Simulation summary

| Compound | Space group | System | Theory | Remark | Result |
|---|---|---|---|---|---|
| Cs4Au4I7Br5 | Cmm2 | - | PBEsol | - | ΔE_mix vs. I4/mmm CsAuBr3 and I4/mmm CsAuI3 -0.042 meV/atom |
| ScZr2Ni2(100) slab | #127 | 3.6 Å film | HSE06 | - | E_vac − E_F 3.37 eV |
| AgS2 | Cc | Te substituting for S (site 4 of 4), 1 in 24 | GAM | doubtful: it includes the strain energy of another functional's geometry | ΔE_sub 0.50 eV |
| Ba5Sr4Mg(101) slab | #123 | 8.6 Å film | r2SCAN | - | E_vac − E_F 2.42 eV |
| InP (indium monophosphide) | - | (100) film, about 14 Å thick, with N for the outermost P | PBEsol | - | CBM depth below vacuum 4.68 eV |
| half-Heusler ZrPdGe(110) slab | #216 | 8.6 Å film | HISS | - | CBM depth below vacuum 3.63 eV |
| Cs4HClBr2 | #10 | neutral Br_Cl, 32-atom cell, from the pure elements | PBEsol | - | defect formation energy 0.30 eV |
| Sn2Ge6SeTe7 | #1 | neutral V_Ge (site 3 of 6), 32-atom cell, from the pure elements | optPBE-vdW | doubtful: it includes the strain energy of another functional's geometry | defect formation energy 0.08 eV |
| VW2GeSi5(110) slab | #107 | 9.0 Å film | LDA | - | DOS within ~0.2 eV of E_F 0.637 states/eV per atom |
| CaCuSn | #129 | Co_Cu, 1 in 8 | PBEsol | - | DOS within ~0.4 eV of E_F 0.538 states/eV per atom; spin polarisation near the Fermi level -8.11 %; net spin magnetic moment per cell 1.596 μB; maximum spin magnetic moment on a single atom 1.132 μB |
| La3AuS6(110) slab | #2 | 10.7 Å film | r2SCAN | - | theoretical bandgap energy 0.96 eV |
| delta-AuSn | #194 | Zn_Au, 1 in 16 | r2SCAN | - | lattice parameter a 4.371 Å; lattice parameter c 5.537 Å; average of the 8 shortest interatomic distances from the doping site 2.829 Å; per-atom volume change ΔV/V_0 -0.408 % |
| Fr3Bi | - | (110) film, about 10 Å thick | PBEsol | doubtful | DOS within ~0.2 eV of E_F 0.659 states/eV per atom |
| Sc4InGaN2 | #187 | Se_N, 1 in 8 | HSE06 | - | ΔE_sub 2.21 eV |
| Ge2Si3 | #15 | - | r2SCAN | - | cell volume per atom 21.1 Å3/atom |
| MgZn2Se2Te | Cm | - | HSE06 | - | median energy of optical excitations 6.259 eV |